PET-MAD (a learned potential) run on a Σ3(112) grain boundary in Mo with C in hole 2, in a 3-fold cell finished: grain boundary segregation energy per defect = -1.25 eV, grain boundary excess volume = 0.198 angstrom